First-principles data

Ga2Sr3As4 (#15), C_As center
functional: derived from HSE06, and from a hydrogen-like model (on r²SCAN+rVV10's band mass), and from the study of a defect (r²SCAN+rVV10, against HSE06's band edges)
formation energy ΔEf of the ionised C dopant at the VB maximum: 2.98 eV

Al2Sr3As4 (#15), C_As center
functional: derived from HSE06, and from the study of a defect (r²SCAN+rVV10, against HSE06's band edges, with one trapped carrier's self-interaction removed)
formation energy ΔEf of the ionised C dopant at the VB maximum: 2.70 eV